First-principles data

SiClF3 in R3m by r2SCAN+rVV10 => magnetic moment 0.00 μB/atom
Na2Mn3O4 in C2/m by r2SCAN+rVV10 => magnetic moment 0.00 μB/atom
ZnTe in P-1 by DFT-PBE => magnetic moment 0.00 μB/atom
Cu2HgS2 in Amm2 by DFT-r2SCAN => magnetic moment 0.00 μB/atom
GaTeI7 in Cm by r2SCAN+D4 => magnetic moment 0.00 μB/atom
Tl2PtSe2 in Cmmm by r2SCAN+rVV10 => magnetic moment 0.00 μB/atom
CeGdNiCu in Amm2 by DFT-r2SCAN => magnetic moment 2.18 μB/atom
Al3VO6 in R32 by r2SCAN+U => magnetic moment 0.00 μB/atom